Q: What does r²SCAN give for LaAu12Al6 (R-3m)?
A: The orbital-resolved DOS at EF for La 5d (eV⁻¹ per La atom) is 0.46, the orbital-resolved DOS at EF for La 4f (eV⁻¹ per La atom) is 0.094, the orbital-resolved DOS at EF for Au 5d (eV⁻¹ per Au atom) is 0.070 and the orbital-resolved DOS at EF for Al 3p (eV⁻¹ per Al atom) is 0.28.